Simulation summary

LaSO(1 1 0) [Cmce], 5.4 Å thin film / PBEsol+D3(BJ) / ionization energy: 3.86 eV
Ba2ZnO3 [C2/c], Ba-site Na (site 2 of 2), substitution level 1/8 / rVV10 / net spin moment of the cell: 0.967 μB / largest spin moment on one atom: 0.113 μB
Ir7Si [Fm-3m], neutral Ir vacancy (next to 10 Ir and 2 Si), 32-atom cell / DFT-PBEsol (remark: doubtful: the k-mesh, or the interpolation on it, may be too coarse) / density of states within about 0.4 eV of the Fermi level: 0.819 states/eV per atom
Cs2GeI4(1 0 0) [I4/mmm], 8.7 Å thin film / DFT (LDA) / electron affinity: 3.85 eV
Y2CuTe, film with its surfaces parallel to the (010) planes, around 11 Å in thickness, indices relative to the ordered structure's axes, outermost Te exchanged for Se / GAM / work function: 3.66 eV
CdHgZn6Te8 [Cm], neutral Cd interstitial, 32-atom cell, from the pure elements / r2SCAN+D3(BJ)-ATM / formation energy: 0.82 eV
HfMoGa6 [P4/mmm], Hf-site Ti, substitution level 1/4 / DFT-PBEsol / density of states within about 0.4 eV of the Fermi level: 0.418 states/eV per atom
Au4In3SbO8 [R-3m] / DFT-r2SCAN / hole mass (harmonic mean over directions): 1.581 m_e / energy of mixing from AuInO2 and AuSbO2 in the R-3m structure: -16.53 meV/atom
Cd8SeTe7 [P3m1], Te-site P (site 1 of 7), substitution level 1/21 / PET-OMat-S+D3(BJ) (machine-learned potential) / substitution energy: 1.12 eV
YbFe4Ge2 [P42/mnm], (100) surface, 3.5 Å film / rMS-RPBEl (remark: 4f moments left out) / density of states within about 0.2 eV of the Fermi level: 0.601 states/eV per atom / spin polarisation near the Fermi level: -9.46 % / largest spin moment on one atom: 2.688 μB
ZrPd5As [P4/mmm], neutral Zr self-interstitial, 28-atom host supercell / DFT-r2SCAN / largest shift of a host atom: 0.119 Å
Al3B2N5 [R3m], neutral N vacancy (site 5 of 5), 40-atom cell / PBE0 / computed widest gap near the Fermi level: 2.436 eV / computed gap between filled and empty levels: 1.101 eV / net spin moment of the cell: 1 μB / largest spin moment on one atom: 0.065 μB
Zr3N(11-20) [R-3c], 14.0 Å thin film / DFT-PBEsol / density of states within about 0.2 eV of the Fermi level: 0.861 states/eV per atom
TlAu3O6 [C2/m], Au-site Pb (site 2 of 2), substitution level 1/9 / DFT-HSE06 / computed widest gap near the Fermi level: 0.863 eV / computed gap between filled and empty levels: 0.863 eV / net spin moment of the cell: 1 μB / largest spin moment on one atom: 0.216 μB
Sr5Mg, film with its surfaces parallel to the (10-10) planes, film thickness ca. 12 Å, Miller–Bravais indices {11-20} in the hexagonal parent, Cd substitution at the outermost Sr positions / DFT-PBEsol / mean distance to the nearest neighbour: 3.443 Å / height between the outermost atoms: 10.09 Å / distance from a replaced site to the nearest atom of the rest of the film: 3.022 Å
WPd6In [P4/mmm] / DFT-r2SCAN / density of states within about 0.4 eV of the Fermi level: 0.624 states/eV per atom